Calculated properties

compound; system; functional; remark; result
interstitial C near the interface of nitrided SiO2 on the polar faces of 4H-SiC; 0.6 Å into the amorphous SiO2 from interface 2, the C face, (000-1), of 4H-SiC against nitrided SiO2, bonded to 1 C + 3 Si at charge +2, bonded to 1 C + 2 Si at charge -4, Fermi level at the VBM of 4H-SiC, against graphite; HISS; "one site in one model; its depth differs with its charge; not checked against measurements"; "defect formation energy E_f for q = +2 1.24 eV; defect formation energy E_f for q = +1 1.81 eV"
cyclo[C(CH3)(SiH2)CHCHCHCH] adsorbed on Si-terminated HfSi(210) (axes b < c < a); -; rev-vdW-DF2; this method missed its lab check; formation energy referenced to gas-phase CH4, SiH4 and H2 4.93 eV
substitutional In on an Si site near the amorphous SiO2/amorphous InGaZnO4 interface; 2.1 Å into the amorphous SiO2 from interface 1, at a site bonded to 4 O, Fermi level at the VBM of amorphous InGaZnO4, against tetragonal In and Si; r²SCAN; "one site in one model; not checked against measurements"; defect formation energy E_f for q = 0 7.12 eV
V_Ga near the interface of Si3N4 on the polar faces of Al0.25Ga0.75N; 5.8 Å into the Al0.25Ga0.75N from interface 1, the metal face, (0001), of Al0.25Ga0.75N against Si3N4, at a site bonded to 4 N, Fermi level at the VBM of Al0.25Ga0.75N, against α-Ga; HSE06; "one site in one model; the defect moves or rebonds away from this site; a hybrid's energy for a metal is a doubtful reference; not checked against measurements"; "defect formation energy E_f for q = +4 3.98 eV; defect formation energy E_f for q = +3 4.20 eV; defect formation energy E_f for q = +2 5.40 eV"
substitutional C on an Hf site near the amorphous HfO2/amorphous SiO2 interface; 0.1 Å into the amorphous SiO2 from interface 2, at a site bonded to 7 O, Fermi level at the VBM of amorphous HfO2, against graphite and hcp Hf; HISS; "one site in one model; includes a wider rearrangement of the stack; not converged with the cell's size; its depth differs with its charge; a hybrid's energy for a metal is a doubtful reference; not checked against measurements"; defect formation energy E_f for q = +2 5.04 eV
SiH3SiH2 on silicon-terminated CoSi2(111) with a pre-existing 1,4-diisopropyl-1,4-diazabutadiene (iPr-DAD) coverage of 0.7 per nm²; 1.49 nm² cell, iPr-dad: 1,4-diisopropyl-1,4-diazabutadiene; optB88-vdW//rev-vdW-DF2; the same calculation in rev-vdW-DF2 missed its lab check on clean surfaces; ΔE_form (ref. SiH4(g) and H2(g)) -1.02 eV
SiH2Cl/TaSi2(10-12) (Si termination, CH3 precoverage 7.9 nm⁻²); A = 1.53 nm²; r²SCAN+rVV10//rev-vdW-DF2; "the same calculation in rev-vdW-DF2 missed its lab check on clean surfaces; the surface itself rearranges; the layer has a lower arrangement that the search missed"; "formation energy referenced to gas-phase SiH4, HCl and H2 -1.58 eV; shift in adsorption energy vs. the clean surface (positive if weaker) 0.28 eV"
phosphorus vacancy near the interface of Al2O3 with the In-terminated (001) surface of InP; 4.9 Å into the InP from interface 2, the lower cation-terminated (001) face of InP against Al2O3, at a site bonded to 4 In, Fermi level at the VBM of InP, against black P; r²SCAN; "one site in one model; not checked against measurements"; "defect formation energy E_f for q = +3 2.05 eV; defect formation energy E_f for q = +2 2.38 eV; defect formation energy E_f for q = +1 2.06 eV; defect formation energy E_f for q = 0 2.87 eV; defect formation energy E_f for q = -1 3.54 eV"
O vacancy near the a-Al2O3/monolayer-WSe2 interface; Al2O3 (amorphous), 4.3 Å in from interface 2, site with aluminum coordination 3, μe at the valence band top of WSe2 (monolayer), energy referred to O2 molecules; HISS; "one site in one model; includes a wider rearrangement of the stack; the defect moves or rebonds away from this site; not converged with the cell's size; a lower structure may be missing; not checked against measurements"; defect formation energy E_f for q = +2 1.82 eV
SiCl2CH3 on the Mo/Si-terminated (110) surface of tetragonal MoSi2; -; rev-vdW-DF2; this method missed its lab check; ΔEf [CH4(g)/SiH4(g)/HCl(g)/H2(g) reference] -2.97 eV
Ni(CO)3 on the Al-precovered (12.8 atoms nm⁻²), Al/Ni-terminated NiAl(110) surface; A = 0.94 nm²; rev-vdW-DF2; "this method missed its lab check on clean surfaces; the surface itself rearranges"; "formation energy (reference phases: Ni(s), CH4(g), H2O(g), H2(g)) 5.03 eV; shift in adsorption energy vs. the clean surface (positive if weaker) 0.49 eV"
HfHCpN adsorbed on Hf/N-terminated HfN(100); -; RPBE//rev-vdW-DF2; the same calculation in rev-vdW-DF2 missed its lab check; formation energy (reference phases: Hf(s), CH4(g), NH3(g), H2(g)) 4.45 eV
O_i near the Al2SiO5/GaN(0001) interface; 3.1 Å into the amorphous Al2SiO5 from interface 2, the N face, (000-1), of GaN against Al2SiO5, bonded to 1 Al + 1 O at charge +1, bonded to 1 Al + 1 Si at charge -2, Fermi level at the VBM of GaN, against O2 molecules; HISS; "one site in one model; includes a wider rearrangement of the stack; the defect moves or rebonds away from this site; not checked against measurements"; defect formation energy E_f for q = -2 5.31 eV
substitutional Cu on an In site near the amorphous HfO2/amorphous In3GaZn2O8 interface; 0.6 Å into the amorphous In3GaZn2O8 from interface 2, at a site bonded to 6 O, Fermi level at the VBM of amorphous In3GaZn2O8, against fcc Cu and tetragonal In; r²SCAN; "one site in one model; a lower electronic state wasn't relaxed; not checked against measurements"; defect formation energy E_f for q = -2 6.97 eV
CHC on C-precovered Rh(111) (4.0 C/nm²); A = 1.01 nm²; rev-vdW-DF2; this method missed its lab check on clean surfaces; "ΔE_form (ref. CH4(g) and H2(g)) 2.96 eV; shift in adsorption energy vs. the clean surface (positive if weaker) 0.52 eV"
AlH(CH3) adsorbed on Al/Sc-terminated Al3Sc(111) precovered with 10.3 Sc per nm²; 1.16 nm² cell; optB88-vdW//rev-vdW-DF2; "the same calculation in rev-vdW-DF2 missed its lab check on clean surfaces; an adsorbed state may be short-lived"; formation energy relative to Al(s) and CH4(g) -0.87 eV
CoCl on the Co-precovered (20.5 atoms nm⁻²), Co/Si-terminated CoSi(100) surface; A = 1.17 nm²; rev-vdW-DF2; this method missed its lab check on clean surfaces; "E_form (ref. Co(s), HCl(g), H2(g)) -1.28 eV; shift in adsorption energy vs. the clean surface (positive if weaker) -0.45 eV"
oxygen vacancy (V_O) close to the interface between amorphous HfO2 and amorphous Al2O3; site with 1 Al and 2 Hf neighbors in amorphous HfO2, 0.9 Å away from interface 1, electron chemical potential at the a-HfO2 VBM, with respect to O2 molecules; HISS; "one site in one model; a nearby site is lower; a lower state of another sort isn't counted; not checked against measurements"; defect formation energy E_f for q = +1 3.01 eV
cyclic surface species [C(CHC)CHCHCHCH] on the Al termination of Ni2Al3(10-11); -; optB88-vdW//rev-vdW-DF2; the same calculation in rev-vdW-DF2 missed its lab check; ΔE_form (ref. CH4(g) and H2(g)) 6.59 eV
atomic C on O-precovered Ir(211) (5.5 O/nm²); A = 1.09 nm²; RPBE//rev-vdW-DF2; the same calculation in rev-vdW-DF2 missed its lab check on clean surfaces; "ΔE_form (ref. CH4(g) and H2(g)) 1.79 eV; shift in adsorption energy vs. the clean surface (positive if weaker) 0.21 eV"
SiH3 on F-precovered Ru(0001) (11.8 F/nm²); A = 1.02 nm²; rev-vdW-DF2; "this method missed its lab check on clean surfaces; an adsorbed state may be short-lived"; "ΔE_form (ref. SiH4(g) and H2(g)) -1.02 eV; shift in adsorption energy vs. the clean surface (positive if weaker) 1.57 eV"
SiCl3 adsorbed on the Si-terminated Mo3Si(110) surface pre-covered by 8.9 C nm⁻²; A = 1.35 nm²; r²SCAN+rVV10//rev-vdW-DF2; "the same calculation in rev-vdW-DF2 missed its lab check on clean surfaces; the surface itself rearranges; an adsorbed state may be short-lived; may include a further rebuilding of the surface"; "formation energy referenced to gas-phase HCl, SiH4 and H2 -3.50 eV; shift in adsorption energy vs. the clean surface (positive if weaker) 0.25 eV"
SiH3SiH2SiH2* on Si-terminated tetragonal WSi2(112) with Br* preadsorbed at 6.4 nm⁻²; A = 1.24 nm²; rev-vdW-DF2; "this method missed its lab check on clean surfaces; the surface itself rearranges; the layer rearranges into a lower form than its reference"; "ΔE_form (ref. SiH4(g) and H2(g)) 0.36 eV; shift in adsorption energy vs. the clean surface (positive if weaker) 1.43 eV"
a Ga vacancy near the interface of pseudomorphic Al0.25Ga0.75N on GaN(0001); 1.0 Å into the GaN from interface 1, the Ga face, (0001), of GaN against Al0.25Ga0.75N, at a site bonded to 4 N, Fermi level at the VBM of GaN, against α-Ga; HISS; "one site in one model; a hybrid's energy for a metal is a doubtful reference; not checked against measurements"; "defect formation energy E_f for q = 0 8.02 eV; defect formation energy E_f for q = -1 9.75 eV; defect formation energy E_f for q = -2 12.04 eV; defect formation energy E_f for q = -3 14.74 eV"